Computed values

At the PBEsol ΔSCF on r2SCAN+rVV10 geometries level, a C atom (bonded to 3 H and Al) of intact adsorbed AlMe on hydroxyl-terminated α-Al<sub>2</sub>O<sub>3</sub>(0001) at a bridging OH coverage of 15.3 nm⁻² (surface concentration Γ = 0.73 nm⁻²) (remark: not checked against measurements; at best metastable, as a reacted form is lower; a bond of the surface opens) shows a core-level C 1s binding-energy shift (relative to C bonded to 3 H and Al in gaseous AlMe) of -2.63 eV.
At the r2SCAN ΔSCF on r2SCAN+rVV10 geometries level, a C atom (in C3H9Si; bonded to 3 H and Si; one of 3 alike) of the adsorbed product of the step O-H* + SiMe3(NMe2) → O-SiMe3* + HNMe2 on Si(100)-(2×1), with one OH and one H on each dimer, and every OH on the same side of the row (coverage 0.85 per nm²) (remark: not checked against measurements; the product may have lower forms) shows a XPS chemical shift of C 1s with respect to C bonded to 3 H and one Si in gaseous (dimethylamino)trimethylsilane of -1.10 eV, an initial-state C 1s CLS (ref.: C bonded to 3 H and Si in gas-phase DMATMS) of 0.09 eV and a C 1s final-state shift relative to C bonded to 3 H and Si in gas-phase DMATMS of -1.19 eV.
At the r2SCAN ΔSCF on r2SCAN+rVV10 geometries level, a C atom (in C11H24HfN3, which has no bond to the surface; bonded to 3 H and N; 3.9 Å above the adsorbate-free surface's top heavy atom) of reacted HfCp(NMe2)3 (turned into C11H24HfN3 (with H from the slab, with no bond to the surface)) on H/Ru(0001) (1 ML, fcc hollow) (surface concentration Γ = 0.99 nm⁻²) (remark: not checked against measurements; other products may be lower; the hole is probably overscreened in this small cell; a charge-transfer final state, so the main line may lie higher) shows a C 1s CLS (ref.: C bonded to 3 H and N in HfCp(NMe2)3 gas, WF of adsorbate-free surface added) of 0.70 eV and a final-state (screening) part of the C 1s shift (relative to C bonded to 3 H and N in gaseous HfCp(NMe2)3, after adding the adsorbate-free surface's work function) of -1.27 eV.
According to HSE06 ΔSCF on r2SCAN+rVV10 geometries, a C atom (in C9H16HfN2; bonded to 2 H and N) of the adsorbed product of the step O-Hf(C5H5)(NMe2)2* + H → O-Hf(C5H5)(NMe2)(NMeCH2)* + H2 (earlier: HfCp(NMe2)3 binds at O-H and loses NMe2 as HNMe2) on low-cristobalite SiO<sub>2</sub> (101) facet terminated by single silanols at 4.9/nm² (surface concentration Γ = 0.61 nm⁻²) (remark: not checked against measurements; the product may have lower forms; about the mean of a spin-split line) has a C 1s BE shift with respect to C attached to 3 H and one N in the free CpHf(NMe2)3 molecule of -0.75 eV.
According to r2SCAN ΔSCF on r2SCAN+rVV10 geometries, a C atom (bonded to 2 H, C and Ru) of intact adsorbed RuCpEt(CO)2 on Mo(110)-(2×1) with 0.5 ML of O in threefold hollow sites (surface concentration Γ = 0.89 nm⁻²) (remark: not checked against measurements) has a core-level C 1s binding-energy shift (relative to C bonded to 2 H, C and Ru in gaseous RuCpEt(CO)2, after adding the adsorbate-free surface's work function) of -1.08 eV, an initial-state part of the C 1s shift (relative to C bonded to 2 H, C and Ru in gaseous RuCpEt(CO)2, after adding the adsorbate-free surface's work function) of 0.96 eV and a final-state (screening) part of the C 1s shift (relative to C bonded to 2 H, C and Ru in gaseous RuCpEt(CO)2, after adding the adsorbate-free surface's work function) of -2.04 eV.
According to r2SCAN ΔSCF on r2SCAN+rVV10 geometries, a C atom (in C9H24HfN3; bonded to 3 H and C; C-C 1.52 Å) of the adsorbed product of the step Hf(NEtMe)4 → Hf(NEtMe)3* + NEtMe* on clean monoclinic HfO<sub>2</sub>(-111) surface (surface concentration Γ = 0.76 nm⁻²) (remark: not checked against measurements; the product may have lower forms) has a C 1s CLS (ref.: C bonded to 3 H and 1 C in gaseous Hf(NMeEt)4) of 0.06 eV, an initial-state part of the C 1s shift (relative to C bonded to 3 H and C in gaseous Hf(NEtMe)4) of 1.36 eV and a final-state (screening) part of the C 1s shift (relative to C bonded to 3 H and C in gaseous Hf(NEtMe)4) of -1.30 eV.
At the HSE06 ΔSCF on r2SCAN geometries level, a C–O defect pair (C<sub>Si</sub>–O<sub>C</sub>) in 4H-SiC (P6<sub>3</sub>mc, hexagonal) (4H polytype, charge 0, on the Si site with 4 C at 1.88 to 1.89 Å and the C site with 4 Si at 1.88 to 1.90 Å, atom: C with 3 C at 1.60 to 1.61 Å, part of the defect) (remark: such values missed their lab check) shows a C 1s core-level shift with respect to the site-averaged pristine bulk value of 0.98 eV.